DFT results

formula  functional  remark  result
film of C2/c Bi2Se3O10(11-1) on R3c LiTaO3(11-20)  r2SCAN+rVV10 with HSE06 band edges  -  valence-band edge of Bi2Se3O10 above that of LiTaO3 0.38 eV
Pm-3m TbZn(110) on top of I-43d Bi4Ge3O12(110)  r2SCAN+rVV10 with HSE06 band edges  this method failed a lab check: a barrier's change between two metals on one substrate; 4f levels left out  hole barrier height 3.32 eV
1L-PtSSe/1L-SnSb2Te4  r2SCAN+rVV10 with HSE06 band edges  this method failed a lab check: barrier for holes  valence-band edge of SnSb2Te4 above that of PtSSe 0.880 eV
P-6m2 WC(10-10) on top of Fd-3m Ge(100)  r2SCAN+rVV10 with HSE06 band edges  this method failed a lab check: a barrier's change between two metals on one substrate  electron barrier height 0.59 eV; hole barrier height 0.08 eV
AlSb0.875As0.125/Cd0.6875Hg0.3125Se interface (substrate: AlSb0.875As0.125(110))  HSE06 + SOC  -  valence-band edge of AlSb0.875As0.125 above that of Cd0.6875Hg0.3125Se 0.794 eV; calculated band gap E_g of AlSb0.875As0.125 1.518 eV; calculated band gap E_g of Cd0.6875Hg0.3125Se 0.806 eV
Hf2Ni in contact with 4H-SiC(000-1)  r2SCAN  -  energy per unit interface area 0.58 J m⁻²
Mg0.2Zn0.8O/GaN insulator-semiconductor interface  dielectric-dependent PBE0  a learned potential made the glass  calculated gate dielectric bandgap 3.300 eV
monolayer BiOCl on RuAl(110)  r2SCAN+rVV10  -  unrelaxed W_sep 0.503 J m⁻²; interfacial spacing 2.723 Å; contact work function 4.836 eV; E_vac(with sheet) − E_vac(without sheet) -0.449 eV